Calculated properties

crystal, symmetry, case, method, remark, result
InGaZnO4, P2/m, "vacancy of Ga, Ga and Zn ordered in rows, charge -3, atom: Zn with 5 O at 1.96 to 2.09 Å, 3.0 Å from the defect", r2SCAN, -, net Bader charge on Zn in the ground state 1.34 e; Zn Bader charge variation ΔQ with respect to the perfect lattice 0.01 e
hydroxylated (0001) surface of wurtzite ZnO with 5.6 bridging OH groups per nm², -, "surface Zn atom (bonded to 4 O, and to N of the adsorbate; 0.7 Å below the adsorbate-free surface's top heavy atom) beside the adsorbed product of the step O-H* + Sn(NMe2)4 → O-Sn(NMe2)3* + HNMe2, adsorbed at an areal density of 0.92/nm²", r²SCAN on r²SCAN+rVV10 geometries, the slab has an unscreened polarization field; the product may have lower forms, net Bader charge of the zinc atom in the ground state 1.34 e; q_Bader(Zn) with the core hole (hole charge included) 1.88 e